Computed values

DFT (r2SCAN) predicts that Pt5MgSc6 [Immm] has a Re εr at 633 nm wavelength of -4.9 and an ε″(633 nm) of 8.5.

DFT (r2SCAN) gives Ca2Cu7Ga3 [P2/m] a Re εr at 633 nm wavelength of -11 and an ε″(633 nm) of 7.5.

DFT (r2SCAN) predicts that ZnNiCa [P63/mmc] has a Re εr at 633 nm wavelength of -6.1 and an ε″(633 nm) of 16.

DFT (r2SCAN) predicts that CuPd6Sb [P4/mmm] has a Re εr at 633 nm wavelength of -7.8 and an ε″(633 nm) of 25.

DFT (r2SCAN) predicts that MnCuZnGa [Pmmm] has a Re εr at 633 nm wavelength of -4.1 and an ε″(633 nm) of 25.

DFT (r2SCAN) predicts that Y8Si3PS4 [R-3m] has a Re εr at 633 nm wavelength of 4.8 and an ε″(633 nm) of 10.

DFT (r2SCAN) predicts that AgPdNb3 [I4mm] has a Re εr at 633 nm wavelength of 1.2 and an ε″(633 nm) of 31.

r2SCAN+rVV10 predicts that AgHg2InSe4 [I-42m] has a Re εr at 633 nm wavelength of 10 and an ε″(633 nm) of 4.8.